DFT results

We ran PBE on DyCr2C2 [C2/c] and found that its unit cell dimension a is 8.820 Å, its lattice constant b is 5.540 Å, its c is 6.300 Å and its cell angle beta (conventional cell) is 128.2 degrees.